DFT results

MnFeNi2 in Pmmm, no. 47, (1 1 0)-oriented surface, 8.3 Å thick film by DFT (PBE) → E_vac − EF 4.6 eV
Fe5Co4Ni in P4/mmm, (110) surface, 4.0 Å film by DFT (r2SCAN) → E_vac − EF 4.8 eV